DFT results

Crystal & System & Method & Remark & Surface-normal component of the infrared intensity per cell [km/mol] \\
\hline
clean Si(001)-2×1 & band of the bend of GeH bonded to three Si (2 modes per cell) at the reacting site after the step AsH3(g) → AsH2* + H* (at the two atoms of one dimer (bare Si and bare Ge)), 2.4 nm² cell & rev-vdW-DF2 & not checked against measurements; the product may have lower forms & 0.3 \\